Simulation summary

Formula & Symmetry & System & Method & Remark & Result \\
\hline
Zr₈Ga₃Ge₁₁BiTe & #38 & - & r²SCAN & - & share of the equilibrium shape on its main form of face 88 % \\
Sc₃B₄Br & #187 & - & r²SCAN & - & share of the equilibrium shape on its main form of face 70 %; elongation of the equilibrium shape 1; sphericity of the equilibrium shape 0.65; formation energy of a 5 nm particle -0.859 eV per atom \\
NaSc₂Zr₂C₃Cl₂ & #166 & - & r²SCAN+rVV10 & - & share of the equilibrium shape on its main form of face 50 %; elongation of the equilibrium shape 1; sphericity of the equilibrium shape 0.75; formation energy of a 5 nm particle -1.271 eV per atom \\
KZr₁₀O₂N₉ & #166 & - & r²SCAN & - & share of the equilibrium shape on its main form of face 60 %; elongation of the equilibrium shape 1; sphericity of the equilibrium shape 0.65; formation energy of a 5 nm particle -1.969 eV per atom \\
CsLuSc₂Zr₂N₆ & #164 & - & r²SCAN & - & share of the equilibrium shape on its main form of face 81 %; elongation of the equilibrium shape 1; sphericity of the equilibrium shape 0.47 \\
RbSc₂Ti₃N₆ & #164 & face: (0 1 4) & r²SCAN & - & share of the equilibrium shape on its main form of face 64 %; elongation of the equilibrium shape 1; sphericity of the equilibrium shape 0.63; formation energy of a 5 nm particle -1.649 eV per atom; share of the equilibrium shape on {014} 36 % \\
KZr5O2N4 & R-3m & - & r²SCAN & - & share of the equilibrium shape on its main form of face 73 %; elongation of the equilibrium shape 1; sphericity of the equilibrium shape 0.60 \\
TlCaReO₅ & #63 & - & r²SCAN & - & share of the equilibrium shape on its main form of face 76 %; flatness of the equilibrium shape 7.07; elongation of the equilibrium shape 1.05; formation energy of a 5 nm particle -2.061 eV per atom \\
Tl₂Sr₃Mn₄O₁₂ & #12 & - & r²SCAN & - & share of the equilibrium shape on its main form of face 32 %; flatness of the equilibrium shape 1.17; sphericity of the equilibrium shape 0.89; formation energy of a 5 nm particle -2.124 eV per atom \\
La9O9(O3)(O2)4 & C2/m & - & r²SCAN & - & share of the equilibrium shape on its main form of face 94 % \\
Rb₄Mg₂S₅ & #1 & - & r²SCAN+rVV10 & - & share of the equilibrium shape on its main form of face 26 %; flatness of the equilibrium shape 1.18 \\
Zr₂CN & #141 & - & r²SCAN & 92% if the elements aren't told apart & share of the equilibrium shape on its main form of face 60 % \\
CsK₃Mg₄F₁₂ & #63 & - & r²SCAN & - & share of the equilibrium shape on its main form of face 77 %; flatness of the equilibrium shape 6.56; elongation of the equilibrium shape 1.03; sphericity of the equilibrium shape 0.53; formation energy of a 5 nm particle -3.507 eV per atom \\
ThOTe & #129 & - & r²SCAN & - & share of the equilibrium shape on its main form of face 88 %; flatness of the equilibrium shape 14.33; elongation of the equilibrium shape 1 \\
NaMg₂Zr₅N₄ & #164 & - & r²SCAN & - & share of the equilibrium shape on its main form of face 56 %; elongation of the equilibrium shape 1; sphericity of the equilibrium shape 0.75; formation energy of a 5 nm particle -1.140 eV per atom \\
MgZr₂N₃ & #62 & - & r²SCAN & 88% if the elements aren't told apart & share of the equilibrium shape on its main form of face 54 % \\